First-principles data

ωB97X-D3(BJ) predicts that the reactant complex of the gas-phase oxygen transfer MoOCl3 + CO → MoCl3 + CO2 (S = 1/2) has a S − S(separated reactants) at 298 K and 1 bar of -152.6 J/(mol K), a length of the extra molybdenum-carbon bond connecting the two reaction partners of 2.32 Å, a Mo-C Mayer bond order (extra bond between the reactants) of 0.33, a Hirshfeld group charge Q of the atoms originating from the first reactant of -0.19 e and a summed atomic spin populations Σρ_spin of the reactant 1 fragment of 0.99. ωB97X-D3(BJ) gives the reactant complex of the gas-phase protolysis Ir(acac)(CO)2 + HCOOH → Ir(HCOO)(CO)2 + Hacac (singlet; Hacac: acetylacetone (enol), acac: acetylacetonate) a S − S(separated reactants) at 298 K and 1 bar of -146.7 J/(mol K) and a Hirshfeld group charge Q of the atoms originating from the first reactant of 0.08 e. ωB97X-D3(BJ) gives the complex between the products HF and Si(OSiH₃)₃(SCH₂CH₃) of the gas-phase reaction of CH₃CH₂SH with SiF(OSiH₃)₃ (singlet; second reactant: a molecular model of a fluoride; surface modeled: silica) a S − S(separated reactants) at 298 K and 1 bar of -177.3 J/(mol K) and a Hirshfeld group charge Q of the atoms originating from the first reactant of 0.18 e. ωB97X-D3(BJ) gives the pre-reaction complex for the gas-phase abstraction reaction AlH(CH₃)₂ + Cl → Al(CH₃)₂ + HCl (S = 1/2) a S − S(separated reactants) at 298 K and 1 bar of -99.6 J/(mol K), a length of the extra aluminum-chlorine bond connecting the two reaction partners of 2.12 Å, an Al-Cl Mayer bond order (extra bond between the reactants) of 1.10, a Hirshfeld group charge Q of the atoms originating from the first reactant of 0.26 e and a summed atomic spin populations Σρ_spin of the reactant 1 fragment of 0.97. ωB97X-D3(BJ) predicts that an intermediate of the gas-phase silylation Ir(MeCp)(cod) + SiH4 → Ir(SiH3)(cod) + MeCpH (singlet, whose only reacting bonds are the old Ir-C and the new Ir-Si; MeCpH: 1-methylcyclopentadiene, cod: 1,5-cyclooctadiene) has a S − S(separated reactants) at 298 K and 1 bar of -144.6 J/(mol K), a length of the extra iridium-hydrogen bond connecting the two reaction partners of 1.59 Å, an Ir-H Mayer bond order (extra bond between the reactants) of 0.82 and a Hirshfeld group charge Q of the atoms originating from the first reactant of 0.13 e. ωB97X-D3(BJ) predicts that an intermediate of the gas-phase ligand exchange GaF3 + AlH3 → GaHF2 + AlH2F (singlet, with both the old and the new bonds) has a S − S(separated reactants) at 298 K and 1 bar of -137.0 J/(mol K), a length of the extra gallium-aluminum bond connecting the two reaction partners of 2.72 Å, a Ga-Al Mayer bond order (extra bond between the reactants) of 0.18 and a Hirshfeld group charge Q of the atoms originating from the first reactant of -0.13 e. ωB97X-D3(BJ) gives the product complex of the gas-phase ligand exchange Pt(MeCp)(CH3)3 + AlH3 → PtH(MeCp)(CH3)2 + AlH2(CH3) (total electron spin 0) a S − S(separated reactants) at 298 K and 1 bar of -162.0 J/(mol K), a length of the extra platinum-aluminum bond connecting the two reaction partners of 2.80 Å, a Pt-Al Mayer bond order (extra bond between the reactants) of 0.28 and a Hirshfeld group charge Q of the atoms originating from the first reactant of 0.12 e. ωB97X-D3(BJ) predicts that the product complex of the gas-phase protolysis PtCl2(CO)2 + HCOOH → Pt(HCOO)Cl(CO)2 + HCl (singlet) has a S − S(separated reactants) at 298 K and 1 bar of -151.0 J/(mol K) and a Hirshfeld group charge Q of the atoms originating from the first reactant of 0.19 e.